* Ni2CaSiP(112) surface (P4/nmm, No. 129), NM calculation: r2SCAN meta-GGA E_surf 1.30 J/m^2
* Hf3Lu4O12(10-2) surface (P-1, No. 2): r2SCAN meta-GGA E_surf 1.20 J/m^2
* V5C2(201) surface (C2/m, No. 12): r2SCAN meta-GGA E_surf 2.99 J/m^2
* Ti3C2P(0001) surface (P63/mmc, No. 194): r2SCAN meta-GGA E_surf 1.89 J/m^2
* Heusler TiCo2Si(111) surface: r2SCAN meta-GGA E_surf 2.75 J/m^2
* SnPd2Sb(10-10) surface (P-6m2, No. 187): r2SCAN meta-GGA E_surf 0.91 J/m^2
* Ho5Tl4 (P63/mcm), (21-31) surface: DFT (PBEsol) (remark: perhaps lowered by a distortion) E_surf 1.16 J/m^2
* NiPrGe3(111) surface (Cmmm, No. 65), NM calculation: r2SCAN meta-GGA E_surf 1.15 J/m^2
* Ag2VO2(AsO4) (P-1), (100) surface: r2SCAN meta-GGA E_surf 0.50 J/m^2
* Pt6ZrSm(100) surface (Fm-3m, No. 225): r2SCAN meta-GGA E_surf 2.06 J/m^2
* BaAg2GeS4 (I-42m), (100) surface: r2SCAN meta-GGA E_surf 0.36 J/m^2
* Pr2ZnBi4 (P-4m2), (113) surface: r2SCAN+rVV10 E_surf 0.83 J/m^2
* CePt2Au3 (Imm2), (011) surface: r2SCAN meta-GGA E_surf 1.27 J/m^2
* Al2CoMn(112) surface (I4/mmm, No. 139): r2SCAN meta-GGA E_surf 1.71 J/m^2
* Sn2Pd2Sc(100) surface (Pmmn, No. 59): r2SCAN meta-GGA E_surf 1.05 J/m^2
* monoclinic Cu2SiS3 (Cc), (110) surface: r2SCAN+rVV10 E_surf 0.60 J/m^2
* 1T-TaS2(0001) surface (P-3m1, No. 164): r2SCAN+D4 E_surf 0.15 J/m^2
* Na2GeS3 (P21/c), (11-1) surface: r2SCAN+rVV10 (remark: perhaps lowered by a distortion) E_surf 0.41 J/m^2
* Fe8MgCa4O17(01-1) surface (P1, No. 1): r2SCAN+U+rVV10 (remark: may be polar) E_surf 1.34 J/m^2
* Sb5Se(110) surface (Imm2, No. 44): r2SCAN+rVV10 E_surf 0.41 J/m^2
* GaCdF5(10-2) surface (C2/c, No. 15): r2SCAN meta-GGA E_surf 0.51 J/m^2
* Ni5Mn3(221) surface (Cmmm, No. 65): r2SCAN meta-GGA E_surf 2.17 J/m^2
* hexagonal perovskite Ru2MgBa3O9(10-12) surface: r2SCAN meta-GGA E_surf 1.14 J/m^2
* CuGeO3(001) surface (P-1, No. 2): r2SCAN+U+rVV10 E_surf 0.96 J/m^2
* PtHoSb(111) surface (F-43m, No. 216): r2SCAN meta-GGA (remark: may be polar) E_surf 1.52 J/m^2
* Na8Tl7Ni8CoF48 (P312), (110) surface: r2SCAN meta-GGA E_surf 0.76 J/m^2
* Cu3Sr2Ge5(120) surface (Ibam, No. 72): r2SCAN meta-GGA E_surf 0.76 J/m^2
* Sc2Ti3Ge4 (Pnma), (001) surface: r2SCAN meta-GGA E_surf 1.70 J/m^2
* Sc3BiTe2(310) surface (Cmcm, No. 63): DFT (PBEsol) E_surf 0.77 J/m^2
* NiVTa(311) surface (Amm2, No. 38), NM calculation: r2SCAN meta-GGA E_surf 2.93 J/m^2
* Cu23Sn6 (Fm-3m), (100) surface: r2SCAN meta-GGA E_surf 1.16 J/m^2
* Ru5W3B2(310) surface (P4/mbm, No. 127): r2SCAN+rVV10 E_surf 2.93 J/m^2